Simulation summary

ωB97X-D3(BJ) run on gaseous TaF(NH2), name: amidofluorotantalum (remark: a ground state's spin is unsure) finished: net Hirshfeld charge on the Ta atom = 0.34 e, net Hirshfeld charge on the F atom = -0.25 e, Hirshfeld charge of the amido ligand = -0.10 e, integrated spin density on the Ta atom (Hirshfeld partitioning) = 0.99, integrated spin density on the F atom (Hirshfeld partitioning) = 0.01, sum of Hirshfeld atomic spin populations over the amido ligand = 0.01
scalar-relativistic r²SCAN run on an isolated pair of neutral Li and Ca atoms, lowest electronic state found, spin-unrestricted (remark: spin-contaminated, so the true ground state's may differ) finished: number of spin-up minus spin-down electrons with the atoms 2 Å apart = 1, number of spin-up minus spin-down electrons with the atoms 2.2 Å apart = 1, number of spin-up minus spin-down electrons with the atoms 2.4 Å apart = 1
transition-state theory on r²SCAN+rVV10 run on clean Ru(0001), reaction [C4H9S]* + Ru(cymene)(chd) → [C4H9S]Ru(cymene)* + chd (Ru(cymene)(chd) = (1,3-cyclohexadiene)(p-cymene)ruthenium) at a full inhibitor layer of butanethiol (bound by BuSH → C4H9S* + ½ H2; 5.7 per nm²), 1.57 nm² slab cell, gas phase at 10 Pa (remark: not checked against measurements; from a constrained structure, not a true saddle; with estimated vibrations) finished: log10 of the frequency factor for reaction of the adsorbed molecule in s⁻¹ at 250 °C = 12.3, log10(k/s⁻¹) from the adsorbed state at 250 °C = -62.6
r²SCAN run on Mo(110)/bcc-Ta(110) (coincidence interface, interfacial solute: Si), interfacial solute density of one atom per 0.63 nm², 9:8 surface cells in coincidence at 19.5°, tantalum layer strained by 1.1% and 1.1% (remark: not checked against measurements; an idealized interface, with no sites tried inside the Ta; an atom of the conductor has entered the other material) finished: free-surface segregation energy of a substitutional solute in molybdenum, segregated to the Mo fracture surface (negative if bound) = -1.54 eV
r²SCAN-D4//ωB97X-D3(BJ) run on dipolar dissociation (DD) channel e⁻ + Mo(PF3)5 → [PF3]⁻ + [Mo(PF3)4]⁺ + e⁻ (gas phase) (remark: not checked against measurements) finished: Eth (thermochemical, 0 K) = 10.08 eV
B2GP-PLYP-D3(BJ)//ωB97X-D3(BJ) run on the gas-phase dissociative electron attachment e⁻ + SiCl3(NSi2H6) → SiCl2(NSi2H6) + Cl⁻ (remark: not checked against measurements) finished: Eth (thermochemical, 0 K) = 1.21 eV
r²SCAN run on GaP (F-43m), Mn on Ga's site at the P core of the 30° Shockley partial, Burgers vector 1/6⟨112⟩, line along ⟨110⟩, glide plane (111), core structure: glide set, with its core atoms paired along the line, one defect per 15.4 Å of line finished: shortest bond length of Mn at the dislocation core in the -1 charge state = 2.42 Å, Löwdin Q(Mn), core site, charge state -1 = 1.08 e, Hirshfeld magnetic moment of Mn at the dislocation core in charge state -1 = 4.33 Bohr magnetons, lowest-energy site to core center distance (q = -1) = 1.7 Å, percentage excess in Voronoi volume, in the pristine core, at its preferred site in charge state -1 = 9.5 %
r²SCAN with HSE06 band edges run on monoclinic hafnium dioxide (P2_1/c), C_i center (remark: a lower state may be missing; a charge may not be stable; such peaks were too low in GaN) finished: luminescence band maximum for radiative capture of a hole by the defect with charge +1 = 1.82 eV
ωB97M-V//PBE0-D3(BJ) run on the gas-phase reaction Hf(NMe2)3(Me-amd) → Hf(NMe2)2(Me-amd) + NMe2, Me-amd: N,N'-dimethylacetamidinato (remark: not checked against measurements) finished: bond dissociation enthalpy, ΔH_298 = 391.6 kJ/mol, ΔGr at 298 K and 1 bar = 331 kJ/mol, ΔGr at 500 K and 1 bar = 289 kJ/mol, ΔGr at 700 K and 1 bar = 249 kJ/mol
optB88-vdW//rev-vdW-DF2 run on Al(C2H5)2* → Al(C2H5)* + C2H5* on Al/Ni-terminated NiAl(110) (remark: the same calculation in rev-vdW-DF2 missed its lab check; the saddle has no imaginary mode on a rigid slab) finished: energy barrier for the surface reaction from the adsorbed initial state = 0.47 eV
optB88-vdW//rev-vdW-DF2 run on reaction Ta(HN(CH3)2)(N(CH3)2)2N* → Ta(N(CH3)2)2N* + HN(CH3)2* on N-terminated ε-TaN(10-11) (remark: the same calculation in rev-vdW-DF2 missed its lab check) finished: energy barrier for the surface reaction from the adsorbed initial state = 0.78 eV
r²SCAN ΔSCF on r²SCAN+rVV10 geometries run on bare monoclinic ZrO2(-111), surface Zr atom (bonded to 6 O, and to Cl of the adsorbate; 1.3 Å below the adsorbate-free surface's top heavy atom) beside the adsorbed product of the step MoO2Cl2 → MoO2Cl* + Cl*, coverage 0.75 per nm² (remark: its lab check passed, but had no case like this; its calibration, in a metal, may not carry over; the product may have lower forms; less sure for a transition metal in a compound) finished: Zr 3d5/2 core-level binding energy (CLBE, from the surface's pre-adsorption vacuum level, aligned to one measured peak) = 186.78 eV